Computed values

TeSe11 (C2) was studied in r2SCAN+D3(BJ), where its mean Te–neighbor distance (2 nearest neighbors) equals 2.565 Å and its mean Se–neighbor distance (2 nearest neighbors) equals 2.408 Å.